Computed values

With DFT (r2SCAN), we obtain for VB2 (R-3m) (-1.6% uniaxial strain along [0001]) a density of electronic states g(E) within roughly 0.2 eV on either side of the Fermi level of 0.177 states/eV per atom, a strain energy per atom of 4.115 meV atom⁻¹ and a uniaxial stress (tension positive) of -10.11 GPa.